Simulation summary

crystal, symmetry, case, expt., functional, result
MgZnSiAl2, I4mm, +1% uniaxial strain along [110], -, DFT (r2SCAN), calculated energy gap 0.00 eV
rhombohedral Co3Ni2AgIn2, R3m, lattice parameters set to Pd3Ni2AgIn2 values, -, DFT (PBEsol), calculated energy gap 0.00 eV
Ti2Nb2WRu3, P4mm, -, -, SevenNet-0 (machine-learned potential), C44 34.89 GPa; Voigt-Reuss-Hill Poisson ratio ν_VRH 0.419; polycrystalline longitudinal sound velocity 5.036 km s⁻¹; transverse sound velocity vt of the polycrystalline aggregate 1.879 km s⁻¹; Debye temperature from elastic constants 252.7 K
monoclinic Zr2Ta2C3, C2/m, -, -, DFT (PBEsol), Debye temperature from elastic constants 507.4 K
orthorhombic BaIrO2, Cmcm, -, -, rVV10+SOC, calculated energy gap 0.00 eV
NiTa2F12, P-1, -, -, PBEsol+SOC, largest single-site spin moment (m_max) 1.694 Bohr magnetons; largest single-atom μ_orb (magnitude) 0.170 Bohr magnetons
orthorhombic MoCoNi2Si5, Imm2, -, -, SOGGA11, calculated energy gap 0.00 eV
monoclinic Se, C2/c, -, "Se (trigonal, P3121): hole mass 1.4 m_e (density-of-states)", PBEsol+D3, orientationally averaged effective hole mass (harmonic average) 0.496 m_0